Q: What does r2SCAN meta-GGA give for P-4m2 Si$_3$Ge with 1.9×10²⁰ As atoms/cm³ occupying 0.521% of the Si positions (ordered alloy, periodic array of neutral dopants, site beside 2 Si and 2 Ge, at the undoped r2SCAN lattice, site symmetry mm2, no spin-orbit coupling) (remark: not checked against measurements; another form is close in energy, and other methods may prefer it)?
A: The energy of the conduction valley at 0.33 of the way from Γ to Z relative to the band edge (undoped host) is 0.189 eV and the change on doping in the energy of the conduction valley at 0.33 of the way from Γ to Z relative to the band edge is -0.005 eV.